Computed values

When double perovskite Sr$_{2}$CaUO$_{6}$ is calculated with DFT (r2SCAN), the mean Bader charge on strontium atoms is 1.62 e, the mean Bader charge on calcium atoms is 1.58 e, the mean Bader charge on uranium atoms is 2.92 e and the mean Bader charge on oxygen atoms is -1.29 e.
We ran DFT (r2SCAN) on Pt$_{6}$Cu$_{5}$Al (Cmmm) and found that its mean Bader charge on platinum atoms is -0.69 e, its mean Bader charge on copper atoms is 0.38 e and its mean Bader charge on aluminum atoms is 2.21 e.
When TmCo3P2 (Pmmn) is calculated with DFT (r2SCAN), the mean Bader charge on thulium atoms is 1.66 e, the mean Bader charge on cobalt atoms is -0.01 e and the mean Bader charge on phosphorus atoms is -0.82 e.
When Mg6InBi (P4/mmm) is calculated with DFT (r2SCAN), the mean Bader charge on magnesium atoms is 1.08 e, the mean Bader charge on indium atoms is -3.84 e and the mean Bader charge on bismuth atoms is -2.61 e.
We ran DFT (r2SCAN) on RhPdSb$_{4}$ (P2$_{1}$/c) and found that its mean Bader charge on rhodium atoms is -0.62 e, its mean Bader charge on palladium atoms is -0.53 e and its mean Bader charge on antimony atoms is 0.29 e.
When Ba$_{2}$FeInO$_{6}$ (Fm$\bar{3}$m) is calculated with r2SCAN+U, the mean Bader charge on barium atoms is 1.59 e, the mean Bader charge on iron atoms is 1.99 e, the mean Bader charge on indium atoms is 1.97 e and the mean Bader charge on oxygen atoms is -1.19 e.
When Ba$_{9}$In$_{4}$H (I4/m) is calculated with DFT (r2SCAN), the mean Bader charge on barium atoms is 0.98 e, the mean Bader charge on indium atoms is -2.02 e and the mean Bader charge on hydrogen atoms is -0.79 e.
When Nb$_{5}$Ga$_{3}$ (I4/mcm) is calculated with DFT (r2SCAN), the mean Bader charge on niobium atoms is 0.59 e and the mean Bader charge on gallium atoms is -0.99 e.
When C12H13F3N2O4 (P21) is calculated with r2SCAN+rVV10, the mean Bader charge on carbon atoms is 0.49 e, the mean Bader charge on hydrogen atoms is 0.20 e, the mean Bader charge on oxygen atoms is -1.22 e, the mean Bader charge on nitrogen atoms is -0.78 e and the mean Bader charge on fluorine atoms is -0.68 e.
When Ti$_{6}$CoZn (I4/mmm) is calculated with DFT (r2SCAN), the mean Bader charge on titanium atoms is 0.42 e, the mean Bader charge on cobalt atoms is -1.33 e and the mean Bader charge on zinc atoms is -1.16 e.
We ran DFT (r2SCAN) on La2RhZn2 (C2/m) and found that its mean Bader charge on lanthanum atoms is 1.29 e, its mean Bader charge on rhodium atoms is -1.34 e and its mean Bader charge on zinc atoms is -0.62 e.
When C$_{12}$H$_{14}$N$_{2}$ (P2$_{1}$) is calculated with r2SCAN+rVV10, the mean Bader charge on carbon atoms is 0.05 e, the mean Bader charge on hydrogen atoms is 0.07 e and the mean Bader charge on nitrogen atoms is -0.84 e.